DFT results

Tl3Y2CrS6 (thallium yttrium chromium sulfide) (space group C2/m); HSE06; calculated direct band gap 1.52 eV; calculated band gap with SOC 1.25 eV
C5H5CuIN3O2 (space group P2_1/c); HSE06; calculated direct band gap 1.29 eV; calculated band gap with SOC 1.20 eV; calculated smallest direct gap including spin–orbit coupling (SOC) 1.20 eV
Rb4GeO4 (space group P21/c); HSE06; calculated direct band gap 4.30 eV; calculated band gap with SOC 4.21 eV
C9H10Br3NO (space group P-1); HSE06; calculated direct band gap 4.65 eV; calculated band gap with SOC 4.58 eV